{"compound": "NH3 attack on Si(OH)3-OH in water with cleavage of the Si-O bond", "system": "3 extra explicit H2O, [etchant] = 1 M, associative alternative to the lowest pathway found", "method": "PBE0-D3(BJ)/SMD//B3LYP-D4", "remark": "this method missed its lab check", "maximum Gibbs energy rise from the reactants or any minimum to a later transition state at 25 °C [kJ mol⁻¹]": 106.7}